With MACE-MPA-0 (machine-learned potential), we obtain for tungsten ruthenium sulfide (W3RuS4) in P-1, No. 2 a lowest optical phonon frequency at Γ (imaginary shown as negative) of 71.32 cm-1.

With MACE-MPA-0 (machine-learned potential), we obtain for Hg2MgTe3 in I4/mmm a lowest optical phonon frequency at Γ (imaginary shown as negative) of 20.61 cm-1.

With r2SCAN, we obtain for GdAgOSe in P4/nmm, No. 129 a lowest optical phonon frequency at Γ (imaginary shown as negative) of 31.27 cm-1.

Calculations on ordered Ta0.5Nb0.5VGe0.5Si0.5 in Pm, No. 6 with PET-OMat-S (machine-learned potential) yield a lowest optical phonon frequency at Γ (imaginary shown as negative) of 94.20 cm-1.

With optB88-vdW, we obtain for tetragonal CsO2 in I4/mmm, No. 139 (+1.2% biaxial strain in the (001) plane) a lowest optical phonon frequency at Γ (imaginary shown as negative) of 136.4 cm-1.

With PBEsol, we obtain for the Au-Pd-In compound AuPd4In in Cmmm, No. 65 a lowest optical phonon frequency at Γ (imaginary shown as negative) of 102.3 cm-1.

With PBEsol, we obtain for calcium magnesium lanthanum oxide (CaMgLa2O5) in Immm, No. 71 a lowest optical phonon frequency at Γ (imaginary shown as negative) of -158.5 cm-1.

Calculations on the Gd-Pd-Ga compound GdPdGa in P-62m, No. 189 with r2SCAN yield a lowest optical phonon frequency at Γ (imaginary shown as negative) of 75.62 cm-1.

Calculations on Cu2CoAl3 in P4/mmm with PET-OMat-S (machine-learned potential) yield a lowest optical phonon frequency at Γ (imaginary shown as negative) of 118.2 cm-1.

With LDA, we obtain for the Co-Cu compound CoCu3 in P4/nmm, No. 129 a lowest optical phonon frequency at Γ (imaginary shown as negative) of 75.43 cm-1.

With MACE-MPA-0 (machine-learned potential), we obtain for the V-Cr compound V10Cr in C2/m, No. 12 a lowest optical phonon frequency at Γ (imaginary shown as negative) of 160.0 cm-1.

Calculations on ZrGe2O6 in P-31m with rigid-ion Morse (force field) yield a lowest optical phonon frequency at Γ (imaginary shown as negative) of 192.4 cm-1.

With MACE-MPA-0 (machine-learned potential), we obtain for PtCuPS2 in Cmc21, No. 36 a lowest optical phonon frequency at Γ (imaginary shown as negative) of 75.02 cm-1.

With MACE-MPA-0 (machine-learned potential), we obtain for Ti3MoCo2 in P-3m1 a lowest optical phonon frequency at Γ (imaginary shown as negative) of 96.35 cm-1.

With PET-OMat-S+D3(BJ) (machine-learned potential), we obtain for tin zirconium bromide (SnZrBr6) in C2/m, No. 12 a lowest optical phonon frequency at Γ (imaginary shown as negative) of 30.54 cm-1.

With PET-OMAD-S (machine-learned potential), we obtain for barium cadmium arsenide (Ba2CdAs2) in Ibam, No. 72 a lowest optical phonon frequency at Γ (imaginary shown as negative) of 50.27 cm-1.

Calculations on the W-Mo compound W4Mo3 in I4/mmm, No. 139 with PBEsol yield a lowest optical phonon frequency at Γ (imaginary shown as negative) of 79.16 cm-1.

Calculations on GeSc2Te4 in I-4m2, No. 119 with PET-OMAD-S (machine-learned potential) yield a lowest optical phonon frequency at Γ (imaginary shown as negative) of -28.91 cm-1.

With HISS, we obtain for the Nb-Ru-Ag compound Nb2RuAg3 in P63/mmc, No. 194 a lowest optical phonon frequency at Γ (imaginary shown as negative) of -96.04 cm-1.

Calculations on sodium silver yttrium chloride (NaAg2YCl6) in R3, No. 146 with MACE-MPA-0 (machine-learned potential) yield a lowest optical phonon frequency at Γ (imaginary shown as negative) of 33.64 cm-1.

Calculations on silver indium sulfide (AgInS2) in P3m1, No. 156 (on the lattice of AgInSe2) with r2SCAN yield a lowest optical phonon frequency at Γ (imaginary shown as negative) of 41.10 cm-1.

Calculations on Al6Sb5As in Cm with PET-MAD-S 1.6 (machine-learned potential) yield a lowest optical phonon frequency at Γ (imaginary shown as negative) of 50.09 cm-1.

With rVV10, we obtain for C5H4F2OS2 in C2/c a lowest optical phonon frequency at Γ (imaginary shown as negative) of 47.57 cm-1.

Calculations on the Sc-Co-In compound Sc2CoIn in P4/mmm, No. 123 with r2SCAN yield a lowest optical phonon frequency at Γ (imaginary shown as negative) of 121.4 cm-1.

With PET-MAD-S 1.6 (machine-learned potential), we obtain for the Ta-Al compound Ta5Al3 in I4/mcm, No. 140 a lowest optical phonon frequency at Γ (imaginary shown as negative) of 34.98 cm-1.

Calculations on ordered HgS0.25Se0.75 in C2/m, No. 12 with MACE-MPA-0 (machine-learned potential) yield a lowest optical phonon frequency at Γ (imaginary shown as negative) of -90.74 cm-1.

Calculations on tin zinc selenide (SnZn3Se4) in I4/mmm, No. 139 with PET-OMat-S (machine-learned potential) yield a lowest optical phonon frequency at Γ (imaginary shown as negative) of -70.68 cm-1.

With HSE06, we obtain for MgNa2SnS4 in I-4 (remark: doubtful: it relaxed to a cell whose proportions differ from the given one's by over 8%) a lowest optical phonon frequency at Γ (imaginary shown as negative) of 92.96 cm-1.

With PET-OMat-S (machine-learned potential), we obtain for potassium hafnium chloride (KHfCl3) in P63/mmc, No. 194 a lowest optical phonon frequency at Γ (imaginary shown as negative) of -34.56 cm-1.

Calculations on potassium barium antimonide (KBaSb) in F-43m, No. 216 with CAM-B3LYP yield a lowest optical phonon frequency at Γ (imaginary shown as negative) of 94.61 cm-1.

Calculations on copper gallium manganese selenide (CuGa4MnSe8) in R3m, No. 160 with PET-OMat-S (machine-learned potential) yield a lowest optical phonon frequency at Γ (imaginary shown as negative) of 39.41 cm-1.

With MACE-MPA-0 (machine-learned potential), we obtain for Cd3Be2SSe4 in R3m, No. 160 a lowest optical phonon frequency at Γ (imaginary shown as negative) of 23.34 cm-1.